DFT results

Task: estimate the r2SCAN result for Co4Zn in I4/m.
Answer: log moment slope with log volume 0.46 and hydrostatic bulk modulus 185 GPa

Task: estimate the r2SCAN+U result for Sr3Fe2HfO9 in P-3m1, no. 164.
Answer: log moment slope with log volume 0.31 and hydrostatic bulk modulus 162 GPa

Task: estimate the r2SCAN result for ScNi9Ge2 in P4/mmm, no. 123.
Answer: log moment slope with log volume 1.96 and hydrostatic bulk modulus 194 GPa

Task: estimate the r2SCAN result for Ba3Sr4In4 in Immm, no. 71.
Answer: log moment slope with log volume 1.34 and hydrostatic bulk modulus 19.9 GPa

Task: estimate the r2SCAN result for Sc2Zr in C2/m, no. 12.
Answer: log moment slope with log volume 0.10 and hydrostatic bulk modulus 67.7 GPa

Task: estimate the r2SCAN result for MgNb4Ru5 in P4/mmm, no. 123.
Answer: log moment slope with log volume 7.13 and hydrostatic bulk modulus 197 GPa

Q: What does r2SCAN give for Y7Fe2Te2 in Imm2, no. 44?
A: The log moment slope with log volume is 0.82 and the hydrostatic bulk modulus is 56.9 GPa.

Task: estimate the r2SCAN+rVV10 result for Ba2MnScSe5 in Cmc21, no. 36.
Answer: log moment slope with log volume 0.15 and hydrostatic bulk modulus 41.3 GPa